formula; symmetry; system; theory; remark; principal ¹⁴N hyperfine value (smallest in size) [MHz]; principal ¹⁴N hyperfine value (middle in size) [MHz]; principal ¹⁴N hyperfine value (largest in size) [MHz]; core-polarization part of the isotropic ¹⁴N hyperfine coupling [MHz]
wurtzite aluminum nitride; P63mc; Ga_{Al}–Mg_{Al}, charge 0, spin 1/2, about Cs symmetry, nucleus: N with 4 Al at 1.89 to 1.90 Å, 2.9 Å from the atom with the most spin, mean of 2 alike; HSE06; -; -0.33; -0.37; 8.82; -2.94
β-silicon nitride; -; B_{Si}–Hf_{Si}, charge 0, spin 1/2, about Cs symmetry, nucleus: N with 1 B at 1.56 Å and 2 Si at 1.73 to 1.74 Å, 2.5 Å from the atom with the most spin, mean of 2 alike; HSE06; -; 2.12; 2.19; 10.2; -2.47
wurtzite gallium nitride; -; Mn_{Ga}–S_{N}, charge 0, spin 5/2, about Cs symmetry, nucleus: N with 3 Ga at 1.91 Å and 1 Mn at 2.03 Å, 2.03 Å from the atom with the most spin; HSE06; -; 0.20; 0.33; 0.94; -0.34
c-boron nitride; -; Co_{B} defect, charge -1, spin 3/2, about Td symmetry, nucleus: N with 3 B at 1.50 Å and 1 Co at 1.82 Å, 1.82 Å from the atom with the most spin, mean of 4 alike; HSE06; -; 0.14; 0.14; 4.92; -1.50
HfSiO4; I41/amd; N on O's site next to N on O's site, charge -1, spin 1/2, about C1 symmetry, nucleus: N with 1 Si at 1.65 Å and 2 Hf at 2.03 to 2.19 Å, part of the defect, 2.74 Å from the atom with the most spin; HSE06; this charge is never the stable one; 3.92; 4.32; 27.1; -7.54
alpha-alumina; -; F_{O}–N_{O}, charge -1, spin 1/2, about C1 symmetry, nucleus: N with 4 Al at 1.83 to 1.90 Å, part of the defect, 3.24 Å from the atom with the most spin; HSE06; this charge is never the stable one; 11.7; 11.7; 14.0; -0.35
rocksalt magnesium oxide; -; Li_{Mg}–N_{O}, charge -1, spin 1/2, about C4v symmetry, nucleus: N with 5 Mg at 2.10 to 2.14 Å and 1 Li at 2.23 Å, part of the defect and with the most spin; HSE06; -; -22.1; -22.1; 86.8; -35.2
3C-silicon carbide; F-43m; B_{C}–N_{C}, 3C polytype, charge +1, spin 1/2, about Cs symmetry, nucleus: N with 4 Si at 1.88 to 1.92 Å, part of the defect, 3.11 Å from the atom with the most spin; HSE06; -; -0.46; -0.59; -0.66; 0.06